Calculated properties

| Crystal | System | Functional | Remark | Transition level above valence band of 4H-SiC (+2/+1) [eV] | Transition level above valence band of 4H-SiC (+1/0) [eV] |
|---|---|---|---|---|---|
| interstitial C near the interface of SiO2 on the polar faces of 4H-SiC | 4.2 Å into the 4H-SiC from interface 1, the Si face, (0001), of 4H-SiC against SiO2, bonded to 1 C + 2 Si at charge +2, bonded to 1 C + 3 Si at charge -2 | r²SCAN | one site in one model; a lower state of another sort isn't counted; the same calculation in HSE06 missed its lab check | 0.38 | 1.13 |